Q: What does r2SCAN+rVV10 give for polar orthorhombic (Pca2_1) HfO2, La on 12.5% of cation sites, Si on 6.25% of cation sites, compensating O vacancies on 3.12% of O sites (fully relaxed, one Hf26La4Si2O62 SQS, lowest unconstrained polarization switching pathway found for 32 f.u.)?
A: The volume per cation site (at the transition state) is 34.45 Å³ and the computed band gap (at the transition state) is 4.3 eV.

Q: What does PBEsol on HSE06 geometries give for Pd on Sn's site in rutile SnO2 (P42/mnm) (charge +1, spin 1/2, about C2v symmetry, nucleus: Sn with 6 O at 2.06 to 2.07 Å, 3.71 Å from the atom with the most spin, mean of 2 alike) (remark: the isotropic part lacks core polarization)?
A: The isotropic ¹¹⁹Sn hyperfine coupling a is 16.4 MHz and the axial ¹¹⁹Sn hyperfine coupling b (A∥ = a + 2b) is -0.32 MHz.

Q: What does r2SCAN on r2SCAN+rVV10 geometries give for a C atom (bonded to 3 H and N; C-N 1.45 Å; one of 6 alike) of intact adsorbed Hf(NMe2)4 on hydroxylated MgO(111) (13.1 bridging OH/nm²) (adsorbate coverage of 1.09 per nm²)?
A: The Bader charge of C (ground state) is 0.38 e, the Bader charge of C (with the core hole, counting its charge) is -0.74 e, the adsorbate's gain of Bader electrons with the core hole (which overstates the charge transfer) is 0.10 and the range of the initial-state C 1s shifts over the like atoms (highest less lowest) is 0.12 eV.

Task: estimate the PBEsol on r2SCAN geometries result for interstitial Ga in amorphous Ti37Al27C36 (largest interstitial voids as initial sites, relaxed, arithmetic mean over sites) (remark: the same calculation in r2SCAN missed its lab check; a learned potential made the glass; an estimate, as the glass settled further at some sites; some hops don't start from their lowest state; single hops understate the barrier to diffusion).
Answer: solution energy at the easiest hop's saddle (against bulk Ga) 1.35 eV

Task: estimate the ωB97M-V//ωB97X-D3(BJ) result for [TiCl4(AsH3)]⁻ (loose complex) → Cl⁻ + TiCl3(AsH3) in the gas phase (remark: not checked against measurements; unsure, as CCSD(T) disagrees).
Answer: dissociation energy at 0 K 2.73 eV

Q: What does ωB97M-V/C-PCM//B3LYP-D4 give for the aqueous cleavage of the Si-C bond of Si(OH)F2-CH3 (a cluster model of a low-k organosilicate) by water (helped by ethylenediamine) (3 further explicit waters, etchant at 1 mol/L, associative path) (remark: this method missed its lab check)?
A: The Gibbs energy barrier at 25 °C (largest rise from the reactants or any minimum reached first) is 150.2 kJ/mol and the log10 of the Eyring rate per bond in s⁻¹ (25 °C, 1 mol/L of etchant) is -13.5.

Q: What does r2SCAN+rVV10 give for polar orthorhombic (Pca21) Hf0.5Zr0.5O2 with Sr on 6.25% of the cation sites and compensating vacancies on 3.12% of the O sites ((001) film, 0% biaxial strain, Hf15Zr15Sr2O62 SQS cell, homogeneous polarization switching via Pbcm with O crossing the cation planes) (remark: not checked against measurements)?
A: The switching barrier is 133.1 meV per formula unit, the energy of the reversed state relative to the start, with the dopants left in place is 0.7 meV per formula unit and the spontaneous polarization (half the charge switched along c) is 62.3 μC/cm².

Task: estimate the r2SCAN molecular dynamics result for one impact of a neutral 25 eV Ar atom on reconstructed adsorbate-free β-Si3N4(0001) (normal impact, in-plane distance from the aim point 0.67 Å for N (depth 0.5 Å) and 1.64 Å for Si (depth 0.9 Å), sample at 0 K, depths referenced to the topmost host atom, negative outward) (remark: one trajectory, not a mean).
Answer: depth of the projectile (at 1.2 fs) -2.82 Å, depth of the projectile (at 7.1 fs) -2.17 Å, depth of the projectile (at 13.1 fs) -1.52 Å, depth of the projectile (at 19.7 fs) -0.89 Å, depth of the projectile (at 21.2 fs) -0.76 Å and depth of the projectile (at 29.4 fs) -0.26 Å